{"compound": "boron-doped GaN, hexagonal BN-like polymorph with planarity enforced, 8.33% cation-site doping", "system": "in-plane lattice fixed to that of wurtzite (0001) at -2% biaxial strain, one Ga44B4N48 special quasirandom structure", "method": "DFT-LDA", "remark": "not checked against measurements", "total energy relative to the wurtzite-structure film [meV per formula unit]": 568.7}
{"compound": "layered hexagonal AlN, held flat", "system": "epitaxially strained to the (0001) plane of the wurtzite phase at -2% biaxial strain", "method": "DFT-LDA", "remark": "not checked against measurements", "total energy relative to the wurtzite-structure film [meV per formula unit]": 583.8}
{"compound": "layered hexagonal (held flat) GaN with B on 4.17% of the cation sites", "system": "clamped to the wurtzite phase's (0001) plane at -1% biaxial strain, one quasi-random Ga46B2N48 cell", "method": "DFT (PBEsol)", "remark": "not checked against measurements", "total energy relative to the wurtzite-structure film [meV per formula unit]": 560.2}
{"compound": "layered hexagonal (held flat) AlN with B on 4.17% of the cation sites", "system": "clamped to the wurtzite phase's (0001) plane at +3% biaxial strain, one quasi-random Al46B2N48 cell", "method": "DFT-LDA", "remark": "not checked against measurements", "total energy relative to the wurtzite-structure film [meV per formula unit]": 207.3}
{"compound": "boron-doped Al0.75Sc0.25N, hexagonal BN-like polymorph with planarity enforced, 8.33% cation-site doping", "system": "in-plane lattice fixed to that of wurtzite (0001) at +2% biaxial strain, one Al32Sc12B4N48 special quasirandom structure", "method": "DFT (PBEsol)", "remark": "not checked against measurements", "total energy relative to the wurtzite-structure film [meV per formula unit]": 109.4}
{"compound": "lanthanum-doped GaN, hexagonal BN-like polymorph with planarity enforced, 16.7% cation-site doping", "system": "in-plane lattice fixed to that of wurtzite (0001) at 0% biaxial strain, one Ga40La8N48 special quasirandom structure", "method": "r2SCAN+rVV10", "remark": "not checked against measurements", "total energy relative to the wurtzite-structure film [meV per formula unit]": 448.6}
{"compound": "layered hexagonal (held flat) AlN with Sc on 41.7% of the cation sites", "system": "clamped to the wurtzite phase's (0001) plane at -2% biaxial strain, one quasi-random Al28Sc20N48 cell", "method": "DFT-LDA", "remark": "not checked against measurements", "total energy relative to the wurtzite-structure film [meV per formula unit]": 231.0}
{"compound": "gadolinium-doped GaN, hexagonal BN-like polymorph with planarity enforced, 16.7% cation-site doping", "system": "in-plane lattice fixed to that of wurtzite (0001) at +3% biaxial strain, one Ga40Gd8N48 special quasirandom structure", "method": "HSE06 on r2SCAN+rVV10 geometries", "remark": "not checked against measurements", "total energy relative to the wurtzite-structure film [meV per formula unit]": 347.1}
{"compound": "Zn/Si co-substituted AlN in the layered hexagonal phase, kept flat, with cation-site fractions of 8.33% and 8.33%, respectively", "system": "in-plane lattice fixed to that of wurtzite (0001) at 0% biaxial strain, one Al40Zn4Si4N48 special quasirandom structure", "method": "HSE06 on r2SCAN+rVV10 geometries", "remark": "not checked against measurements", "total energy relative to the wurtzite-structure film [meV per formula unit]": 454.4}
{"compound": "magnesium-doped ZnO, hexagonal BN-like polymorph with planarity enforced, 50% cation-site doping", "system": "in-plane lattice fixed to that of wurtzite (0001) at +1% biaxial strain, one Zn24Mg24O48 special quasirandom structure", "method": "HSE06 on r2SCAN+rVV10 geometries", "remark": "not checked against measurements", "total energy relative to the wurtzite-structure film [meV per formula unit]": 151.6}
{"compound": "gadolinium-doped GaN, hexagonal BN-like polymorph with planarity enforced, 8.33% cation-site doping", "system": "in-plane lattice fixed to that of wurtzite (0001) at 0% biaxial strain, one Ga44Gd4N48 special quasirandom structure", "method": "DFT-LDA", "remark": "not checked against measurements", "total energy relative to the wurtzite-structure film [meV per formula unit]": 511.2}
{"compound": "layered hexagonal (held flat) Al0.75Sc0.25N with La on 8.33% of the cation sites", "system": "clamped to the wurtzite phase's (0001) plane at +1% biaxial strain, one quasi-random Al32Sc12La4N48 cell", "method": "r2SCAN+rVV10", "remark": "not checked against measurements", "total energy relative to the wurtzite-structure film [meV per formula unit]": 281.7}
{"compound": "layered hexagonal (held flat) AlN with B on 8.33% of the cation sites", "system": "clamped to the wurtzite phase's (0001) plane at +3% biaxial strain, one quasi-random Al44B4N48 cell", "method": "HSE06 on r2SCAN+rVV10 geometries", "remark": "not checked against measurements", "total energy relative to the wurtzite-structure film [meV per formula unit]": 232.5}
{"compound": "scandium-doped GaN, hexagonal BN-like polymorph with planarity enforced, 41.7% cation-site doping", "system": "in-plane lattice fixed to that of wurtzite (0001) at +3% biaxial strain, one Ga28Sc20N48 special quasirandom structure", "method": "DFT-LDA", "remark": "not checked against measurements", "total energy relative to the wurtzite-structure film [meV per formula unit]": 100.3}
{"compound": "layered hexagonal (held flat) AlN with Sc on 8.33% of the cation sites", "system": "clamped to the wurtzite phase's (0001) plane at +2% biaxial strain, one quasi-random Al44Sc4N48 cell", "method": "r2SCAN+rVV10", "remark": "not checked against measurements", "total energy relative to the wurtzite-structure film [meV per formula unit]": 234.2}
{"compound": "magnesium-doped ZnO, hexagonal BN-like polymorph with planarity enforced, 33.3% cation-site doping", "system": "in-plane lattice fixed to that of wurtzite (0001) at +1% biaxial strain, one Zn32Mg16O48 special quasirandom structure", "method": "DFT-LDA", "remark": "not checked against measurements", "total energy relative to the wurtzite-structure film [meV per formula unit]": 155.9}